Computed values

DFT-HSE06 predicts that As3 Cu1 Ga4 S2 (I-4m2, tetragonal) has a magnetization M of 0.00 Bohr magnetons per atom.
DFT-r2SCAN predicts that Co1 La4 Pa1 Ru1 (Cc, monoclinic) has a magnetization M of 0.00 Bohr magnetons per atom.
DFT-r2SCAN predicts that B1 C2 N1 (Pmm2, orthorhombic) has a magnetization M of 0.00 Bohr magnetons per atom.
DFT-r2SCAN gives As4 Cd1 Pd3 Sr3 (Pmmm, orthorhombic) a magnetization M of 0.00 Bohr magnetons per atom.
DFT-r2SCAN predicts that YCrS3 (Pnma) has a magnetization M of 0.00 Bohr magnetons per atom.
DFT-r2SCAN predicts that H2 K1 Pt1 (P4/mmm, tetragonal) has a magnetization M of 0.00 Bohr magnetons per atom.
DFT-r2SCAN predicts that hafnium mononitride (P63/mmc, hexagonal) has a magnetization M of 0.00 Bohr magnetons per atom.
r2SCAN+rVV10 gives Tl4(HAsO4)2·H2O (C2, monoclinic) a magnetization M of 0.00 Bohr magnetons per atom.